{"compound": "NbNiF8", "space_group": "P-1, #2", "method": "r2SCAN+rVV10", "theoretical density [g/cc]": 3.92, "ΔE vs. competing phases [meV per atom]": 22, "crystal binding energy relative to isolated atoms [eV per atom]": 4.67}
{"compound": "HgSc2HfS6", "space_group": "C2/m", "method": "HSEsol", "theoretical Eg [eV]": 2.16}
{"compound": "orthorhombic LaGaO3", "space_group": "Pnma", "system": "neutral O vacancy", "method": "hybrid DFT (HSE06)", "change in net magnetic moment per vacancy [μB]": 0.00}
{"compound": "(110)-oriented TaSr2N3 surface", "space_group": "Cmcm, #63", "method": "DFT (r2SCAN)", "r2SCAN-calculated energy of nondissociative adsorption of H2 [eV]": -0.21}